delta-tungsten mononitride in P-6m2, hexagonal; LDA; density of electronic states g(E) within roughly 0.2 eV on either side of the Fermi level 0.510 states/eV per atom; average Fermi velocity 7.126 10⁵ m/s
Nb, (111) film, about 8 Å thick, with Ta for the outermost Nb; GGA-PBE; density of electronic states g(E) within roughly 0.2 eV on either side of the Fermi level 1.251 states/eV per atom